| Compound | Space group | Case | Method | Calculated band-gap energy [eV] |
|---|---|---|---|---|
| InScAl2O6 | P21/c | (010) surface, 7.7 Å film | HSE06 hybrid DFT | 4.01 |